K2PCl5 (I4mm)
functional: r2SCAN with spin–orbit coupling
r2SCAN band gap with spin-orbit coupling: 3.13 eV

Ba8PN3Br4 (R-3m, no. 166)
functional: r2SCAN+rVV10 shifted to the HSE06 gap
long-wavelength refractive index: 2.23
high-frequency dielectric constant: 4.99
index of refraction at 589 nm: 2.47
optical birefringence (λ → ∞): 0.025
birefringence at a wavelength of 589 nm: 0.057
absorption threshold for vertical transitions at α = 1 μm⁻¹: 2.13 eV

tripotassium hydrogen diselenate (C2/c, no. 15)
functional: HSE06
calculated direct band gap: 5.92 eV
calculated E_g (with SOC): 5.92 eV

HfPtCuGa (F-43m)
functional: r²SCAN
average Bader volume of Hf: 12.7 Å3
average Bader volume of Pt: 22.2 Å3
average Bader volume of Cu: 13.6 Å3
average Bader volume of Ga: 13.8 Å3

BaNbSbO6 (P-31c, no. 163)
functional: r2SCAN shifted to the HSE06 gap
refractive index for 589 nm light polarised normal to the c axis: 1.98
n (E ∥ c, λ = 589 nm): 1.89

SrFe2OS2 (Pmmn, no. 59)
functional: HSE06
calculated band gap: 2.5 eV

Pr3NS3 (Pnma, no. 62)
functional: r²SCAN
m_e*: 0.56 m_0

Hf5NiSn3 (P63/mcm, no. 193)
functional: r²SCAN
bare plasma frequency ω_pl: 2.96 eV
square root of the mean-square Fermi velocity: 2.91 ×10⁵ m/s
ρλ: 17.8 ×10⁻¹⁶ Ω m²
minimum plasma energy ħω_p: 2.16 eV
Drude plasma energy (maximum over directions): 4.12 eV
ρλ along the most favorable axis: 10.2 ×10⁻¹⁶ Ω m²

CsV2OS2 (P4/mmm, no. 123)
functional: HSE06
calculated band gap: 0.0 eV

Ni12Pt3Zn (P4/mmm, no. 123)
functional: r²SCAN
n(Ni 3d) per atom summed over filled states: 8.8
centroid of the occupied Ni 3d PDOS (E_F = 0): -2.14 eV
n(Pt 5d) per atom summed over filled states: 9.1
centroid of the occupied Pt 5d PDOS (E_F = 0): -4.04 eV
n(Zn 3d) per atom summed over filled states: 10
centroid of the occupied Zn 3d PDOS (E_F = 0): -7.37 eV

(NO2)TaF6 (Cmmm, no. 65)
functional: r2SCAN+rVV10
E_f: -2.4 eV atom⁻¹

SrAu2P4 (Fddd, no. 70)
functional: r²SCAN
slope of E_g versus pressure: -1.3 meV/GPa
calculated change in band gap per unit volumetric strain: 0.05 eV
calculated rate of change of the minimum vertical gap with the natural logarithm of volume: 0.27 eV
B: 40.4 GPa

Na2RhF6 (P42/mnm, no. 136)
functional: r²SCAN
nearest-neighbour bond length d(Rh–F): 1.90 Å
nearest-neighbour bond length d(Na–F): 2.23 Å

I-copper(I) tetrathiomolybdate
functional: r2SCAN+rVV10 shifted to the HSE06 gap
refractive index for 589 nm light polarised normal to the c axis: 3.42
n (E ∥ c, λ = 589 nm): 2.96

C15H12ClN5O (P21)
functional: r2SCAN+rVV10
E_f: 0.0 eV atom⁻¹

YAl6 (P4/nbm, no. 125)
functional: r²SCAN
average Bader volume of Y: 17.0 Å3
average Bader volume of Al: 19.1 Å3

Ca5Sn2Te2 (Cmce, no. 64)
functional: r2SCAN+rVV10
Sn–Sn nearest-neighbor distance: 2.94 Å
nearest-neighbour bond length d(Ca–Sn): 3.23 Å
nearest-neighbour bond length d(Ca–Te): 3.23 Å

Cs2RbP2 (C2/c, no. 15)
functional: r2SCAN+rVV10
transport spin polarization: -100 %

C10H8AgN3O2 (P2/c)
functional: HSE06
calculated band gap: 2.2 eV

In3SBr7 (P3m1, no. 156)
functional: r2SCAN+rVV10 shifted to the HSE06 gap
long-wavelength refractive index: 2.10
high-frequency dielectric constant: 4.39
index of refraction at 589 nm: 2.18
optical birefringence (λ → ∞): 0.036
birefringence at a wavelength of 589 nm: 0.037
Abbe value: 17

CsH3P2O6 (P-1, no. 2)
functional: r2SCAN shifted to the HSE06 gap
absorption threshold for vertical transitions at α = 1 μm⁻¹: 7.37 eV
calculated offset of the absorption onset above the band gap: 0.10 eV
absorption threshold for vertical transitions at α = 10 μm⁻¹: 7.55 eV
direct optical absorption coefficient α at λ = 589 nm: 0.00 per μm
ideal PCE at 0.5 μm absorber thickness (direct transitions only): 0.0 %

Y4NiRu3 (I4/mmm, no. 139)
functional: r²SCAN
E_f: -0.3 eV atom⁻¹

La5Sn2Si (Pbam)
functional: r²SCAN
net spin moment: 0.3 μB/atom

MgFeSiO4 olivine
functional: r2SCAN+U shifted to the HSE06 gap
long-wavelength refractive index: 1.74
high-frequency dielectric constant: 3.01
index of refraction at 589 nm: 1.76
optical birefringence (λ → ∞): 0.015
birefringence at a wavelength of 589 nm: 0.015
Abbe value: 51